Simulation summary

AuAgBa4O4F2 (C2/m, no. 12) was studied in AM05 (remark: doubtful: it includes the strain energy of another functional's geometry), where its mixing enthalpy with respect to R-3m Ba2AuO2F and R-3m Ba2AgO2F equals 0.076 meV per atom.